Simulation summary

Calculations on Ta-site Mo in amorphous Ta50Si20N30 (arithmetic mean over sites) with r²SCAN (remark: a learned potential made the glass) yield a Bader charge of Mo of 0.54 e, a Bader volume of Mo of 15.6 Å³, a magnetic moment of Mo of 0.0 μB and a distance from Mo to its nearest atom of 2.12 Å.
Calculations on a surface Mo atom (bonded to H and 10 Mo, and to Si of the adsorbate; level with the adsorbate-free surface's top heavy atom) beside the adsorbed product of the step SiH2Cl* → SiH2* + Cl* (earlier: SiH2Cl2 dissociates at its bond to Cl) on bare Mo(110) (coverage 0.89 per nm²) with r²SCAN on r²SCAN+rVV10 geometries (remark: the product may have lower forms) yield a Bader charge of Mo (ground state) of 0.13 e and a Bader charge of Mo (with the core hole, counting its charge) of -0.36 e.
With r²SCAN, we obtain for a substitutional Mo impurity in Os (P63/mmc) a Bader charge of Mo of 0.98 e, a magnetic moment of Mo of 0.0 μB, a relaxation volume of 1.3 Å³ and a shortest Mo-Os distance of 2.68 Å.
Calculations on an extra Mo atom in hydrogenated amorphous silicon carbonitride (SiCN:H) with 39% H (charge +1, mean over cells) with r²SCAN (remark: the glass is a bond-switching model; an electronic state is unsure; a saddle is unconfirmed) yield a Bader charge of Mo (at the transition state of migration) of 0.83 e, a net spin moment (at the transition state of migration) of 2.5 μB, a distance from Mo to its nearest atom (at the transition state of migration) of 1.80 Å and a strain energy of the glass (at the transition state of migration) of 3.82 eV.